DFT results

MgCd3SSe3 (R3m); r2SCAN meta-GGA; hole effective mass mh* harmonically averaged over directions 0.368 mₑ
ordered Cd0.5Hg0.5S0.75Te0.25 (Pc); DFT (PBEsol); bulk modulus B0 54 GPa
AuKS (Pnma); PET-OMAD-S (machine-learned potential) (remark: without LO-TO splitting); ω_max(Γ) 339 cm-1
ZnSnBi2 (R3m); PET-MAD-S 1.6 (machine-learned potential); elastic tensor component C44 13.31 GPa; Hill-averaged Poisson ratio 0.299; longitudinal wave velocity of the polycrystalline aggregate 2.846 km/s; shear sound speed (polycrystalline) 1.523 km/s; θD from the mean sound velocity 155.3 K
Ag4ZrMg3 (P4/mmm); r2SCAN meta-GGA; resistivity ρ at 300 K 25.2 μΩ cm
Hg5Ir2 (C2/m); r2SCAN+SOC; DOS within ~0.2 eV of EF 0.549 states/eV per atom
B4P2AsSb (P3m1); LMBJ; hole effective mass mh* harmonically averaged over directions 0.329 mₑ
LuHBr2 (P63/mmc); r2SCAN+D3(BJ) (remark: without LO-TO splitting); ω_max(Γ) 1171 cm-1
ordered CuIn0.5Al0.5S2 (I-42m), on the lattice of Cu2GaAlS4; OFR2; calculated minimum direct band gap 0.951 eV
InPS3Se (P1), -3% uniaxial strain along [001]; N12; volume per atom 25.5 Å^3/atom
Pb3Sn2Se2Te3 (R3m); r2SCAN+rVV10; volume per atom 31.0 Å^3/atom
Ga3B4P7 (I-4m2), -3% biaxial strain in the (100) plane, other dimensions held; r2SCAN meta-GGA; mean distance to the closest neighbouring atom 2.043 Å; shortest B–X distance (X in the first shell) 1.981 Å; longest B–X distance (X = first-shell neighbor) 2.022 Å
MoZrS4 (R3m); optB88-vdW; volume per atom 20.3 Å^3/atom
Ca3MgO4 (Cmmm), +1.6% uniaxial strain along [001]; HSE06 hybrid DFT; calculated minimum direct band gap 5.598 eV
Al2S3 (Imm2); PET-OMAD-S (machine-learned potential); bulk modulus B0 31 GPa
ZnCu2Zr (Fm-3m); rSCAN; DOS within ~0.2 eV of EF 0.323 states/eV per atom; average vF 5.838 10⁵ m/s